film of cubic ZrO2(111) on scheelite HfGeO4(112) by r2SCAN+rVV10 with HSE06 band edges → VBO (ZrO2 relative to HfGeO4) 0.292 eV, CBO (ZrO2 relative to HfGeO4) -0.956 eV
P-6m2 WN(0001) on Pmn21 Cu3PSe4(010) by r2SCAN+rVV10 (remark: this method failed a lab check: work of separation) → work of separation 2.73 J/m2
orthorhombic K2PtS2(001) with a fcc Cu(100) overlayer by r2SCAN+rVV10 → shortest interfacial contact distance 3.32 Å, interface dipole Δ 2.54 eV
orthorhombic thallium zirconium oxide Tl2ZrO3 (#62) by r2SCAN → average volume per atom 20 Å^3/atom
film of cubic SrCl2(111) on layered hexagonal MgMoN2(0001) by r2SCAN+rVV10 with HSE06 band edges → VBO (SrCl2 relative to MgMoN2) -5.47 eV, CBO (SrCl2 relative to MgMoN2) -0.103 eV
film of monoclinic ScAl3N4(010) [wurtzite (11-20)] on cubic BaSnO3(110) by r2SCAN+rVV10 with HSE06 band edges → VBO (ScAl3N4 relative to BaSnO3) 1.52 eV, CBO (ScAl3N4 relative to BaSnO3) 3.97 eV
C2/m As2Te3(001) on Pmc21 AlInN2(100) [wurtzite (11-20)] by r2SCAN+rVV10 → work of separation 1.15 J/m2, shortest interfacial contact distance 1.85 Å, interface dipole Δ 0.176 eV
spinel ZnCr2O4(100) with a monoclinic Al2O3(100) overlayer by r2SCAN+rVV10 → shortest interfacial contact distance 1.89 Å, interface dipole Δ 0.520 eV
Pnma NiSi(111) on P42/mnm GeO2(100) by r2SCAN+rVV10 with HSE06 band edges (remark: this method failed a lab check: a barrier's change between two metals on one substrate) → n-type barrier height -0.0228 eV, p-type barrier height 3.77 eV
tetragonal TiAl3(112) on top of monoclinic Ta2O5(100) by r2SCAN+rVV10 with HSE06 band edges (remark: this method failed a lab check: a barrier's change between two metals on one substrate) → n-type barrier height 0.344 eV, p-type barrier height 4.34 eV
anti-ThCr2Si2-type Gd2BiO2(101) with a bct In(101) overlayer, lattice match 3 by r2SCAN+rVV10 → work of separation 0.918 J/m2, shortest interfacial contact distance 2.25 Å, work function of In minus that of Gd2BiO2 1.76 eV
P-6c2 BaTiSi3O9(0001) on P63/mmc InGaO3(0001) by r2SCAN+rVV10 → work of separation 2.32 J/m2, shortest interfacial contact distance 1.60 Å, interface dipole Δ -1.29 eV
In2Se3-oct on SnSb2Te4 by r2SCAN+rVV10 (remark: unreliable, as it has next to no gap) → binding energy between the layers 14.3 meV Å⁻², interlayer distance d 3.52 Å, interface dipole Δ 0.237 eV
film of cubic CdS(111)A on cubic GaAs(111)B, lattice match 3 by r2SCAN+rVV10 with HSE06 band edges → VBO (CdS relative to GaAs) -1.82 eV, CBO (CdS relative to GaAs) -1.01 eV
α-In2Se3 monolayer (tetrahedral In down) contacted by Pb(110) by r2SCAN+rVV10 → work of adhesion W_adh for rigid separation 0.337 J/m2, monolayer–substrate separation 3.03 Å, WF of the contact 3.77 eV, sheet-induced vacuum level shift 1.73 eV
orthorhombic V3B4(001) on top of orthorhombic Ag2SO4(001) by r2SCAN+rVV10 with HSE06 band edges (remark: this method failed a lab check: a barrier's change between two metals on one substrate) → n-type barrier height 0.802 eV, p-type barrier height 2.36 eV
CF/MoSi2N4 vdW heterojunction by r2SCAN+rVV10 → binding energy between the layers 18.2 meV Å⁻², interlayer distance d 2.92 Å, interface dipole Δ -0.0416 eV
P6/mmm YSi2(10-10) on Fm-3m GdSb(100) by r2SCAN+rVV10 → work of separation 1.09 J/m2, shortest interfacial contact distance 2.68 Å, work function of YSi2 minus that of GdSb 0.425 eV
IrRu on amorphous SiO2 by r2SCAN (remark: a learned potential made the glass) → EWF 4.56 eV, work function of the separated electrode 4.80 eV, work of adhesion W_ad for rigid separation 0.742 J/m2
Fd-3m MgIn2S4(100) on Fm-3m LiBr(100) by r2SCAN+rVV10 → work of separation 0.245 J/m2, shortest interfacial contact distance 2.53 Å, interface dipole Δ 0.0602 eV
hexagonal WC(11-20) with an orthorhombic TiGe2(001) overlayer by r2SCAN+rVV10 → work of separation 3.94 J/m2, shortest interfacial contact distance 2.12 Å, work function of TiGe2 minus that of WC -0.676 eV
film of monoclinic HfZrO4(001) [ferroelectric hafnia (100)] on monoclinic BiVO4(010) by r2SCAN+rVV10 with HSE06 band edges → VBO (HfZrO4 relative to BiVO4) -0.911 eV, CBO (HfZrO4 relative to BiVO4) 1.67 eV
Ge/Ge0.65625Si0.34375 interface, pseudomorphic on Si0.5Ge0.5(001) by HSE06 with spin–orbit coupling → CBO (Ge0.65625Si0.34375 relative to Ge) -0.125 eV, VBO (Ge relative to Ge0.65625Si0.34375) 0.354 eV, computed bandgap of Ge 0.681 eV, computed bandgap of Ge0.65625Si0.34375 0.911 eV
β-Li3Sb(111) with a H-phase Ti2AlN(0001) overlayer by r2SCAN+rVV10 (remark: this method failed a lab check: work of separation) → work of separation 1.58 J/m2